Computed values

[LDA] K3ScCl6 (#225) (remark: doubtful): electron band mass = 2.25 m_0
[LDA] PbZnS2 (#156): cell volume per atom = 25 Å3/atom